First-principles data

According to r²SCAN+U and HSE06, Ca2Mo3O8 in P63mc has a largest thickness-shear coupling k² of 2.2 %, a largest thin-film piezoelectric coefficient e_31,f of 0.42 C/m2 and an energy-harvesting figure of merit FOM_max of 2.6 GPa.
At the r²SCAN+rVV10 and r²SCAN level, SrLaAsS in R3m shows a largest thickness-shear coupling k² of 0.5 %, a largest thin-film piezoelectric coefficient e_31,f of 0.18 C/m2 and an energy-harvesting figure of merit FOM_max of 0.19 GPa.
At the r²SCAN+U and HSE06 level, monoclinic AlCa₂O₅V in Cm shows a largest thickness-shear coupling k² of 2.1 %, a largest thin-film piezoelectric coefficient e_31,f of 0.86 C/m2 and an energy-harvesting figure of merit FOM_max of 4.2 GPa.
According to DFT (r2SCAN), trigonal BaF₆GaIn in P3m1 has a largest thickness-shear coupling k² of 13.2 %, a largest thin-film piezoelectric coefficient e_31,f of 1.52 C/m2 and an energy-harvesting figure of merit FOM_max of 9.0 GPa.